Simulation summary

Task: estimate the ωB97M-V/SMD//B3LYP-D4 result for the third transition state in the aqueous cleavage of the Si-C bond of SiF3-CH2F (a cluster model of a low-k film, as made or after a plasma) by acid hydrolysis with H3O⁺ (3 further explicit waters, etchant at 1 mol/L, associative path; at this point: Si-O forms, Si-C breaks and H transfer).
Answer: Si-C Wiberg bond order (bond to the leaving group) 0.39, intrinsic atomic orbital charge on the central Si 2.00 e and intrinsic atomic orbital charge on the leaving C -0.33 e